Computed values

| Formula | Symmetry | Case | Functional | Result |
|---|---|---|---|---|
| Na4RuIrO6 | C2 | - | WC | magnetic moment 0.25 μB/atom |
| RbAgO | I4/mmm | on the lattice of KAgO | HSE06@PBE | calculated smallest direct gap 2.977 eV |
| W₂MoN₃ | P3m1, no. 156 | biaxially strained by +1% in the (0001) plane | AM05 | density of states within about 0.4 eV of the Fermi level 0.674 states/eV per atom; mean in-plane stress, positive in tension 4.060 GPa |
| Ni₂OF₂ | P4₂/nmc, no. 137 | - | PBE+U | largest spin moment on one atom 1.790 μB |